## As1 N1 Sr3(100) surface [Pm-3m, No. 221]
DFT-r2SCAN results
remark: may be polar
surface energy: 0.81 J/m²

## Ge1 O5 Sn3 [P2_1, No. 4]
HSEsol results
calculated least direct gap: 2.52 eV
calculated band gap with spin-orbit coupling: 2.15 eV
density: 5.89 g/cm³
energy above competing phases: 104 meV/atom

## Ca1 Cu9 Si2 [I4_1/amd, No. 141]
DFT-r2SCAN results
calculated band gap: 0.00 eV

## LuYO2(O2) [Cm]
DD-RSH-CAM with spin-orbit coupling results
calculated band gap: 7.38 eV

## Ag2 Hg1 Se2 Si1 Te2 [C2, No. 5]
r2SCAN+rVV10 results
density: 6.44 g/cm³
energy above competing phases: 67 meV/atom
cohesive energy: 2.98 eV/atom

## Hf2 Ir1 Mo1 [Fm-3m, No. 225]
DFT-r2SCAN results
volume: 17.5 Å³ per atom

## KLiBi2S4 [R-3m]
DFT-HSE06 results
calculated band gap: 2.11 eV

## S1 Sc1 Se1 [P-1, No. 2]
DFT-r2SCAN results
shear modulus: 33 GPa
Young's modulus: 82 GPa

## Hf1 O8 Zr3 [P1, No. 1], substitutional niobium on the zirconium site
the study of a defect in HSE06 (on r2SCAN's structures) results
defect's acceptor level by HSE06, above the valence-band top: 4.21 eV
defect's deepest level by HSE06, from the nearer band edge: 1.90 eV
dopant donor level below the conduction-band bottom, by HSE06: 1.90 eV

## Mg1 O6 V2 [C2/m, No. 12]
HSEsol results
net magnetic moment: 0.00 μB per atom

## Ca1 Cd2 S1 Se2 [Cmc2_1, No. 36]
r2SCAN+rVV10 results
net magnetic moment: 0.00 μB per atom

## As1 Hf1 [Fm-3m, No. 225]
DFT-r2SCAN results
net magnetic moment: 0.00 μB per atom

## V7Si [I4/mmm]
DFT-r2SCAN results
density: 6.09 g/cm³
energy above competing phases: 69 meV/atom
cohesive energy: 4.87 eV/atom

## NbGa31Sb8As24 [R3m]
r2SCAN+rVV10 results
net magnetic moment: 0.00 μB per atom

## Bi1 Mg1 Pt1 [F-43m, No. 216]
DFT-r2SCAN results
energy of the cheapest swap of two unlike atoms: 1.33 eV

## Dy3 Mo1 O7 [C222_1, No. 20]
DFT-HSE06 results
remark: 4f levels left out
calculated least direct gap: 1.38 eV